Within r²SCAN, Zr5CN4 [R-3m] is found to have a volume of 12 Å³ per atom.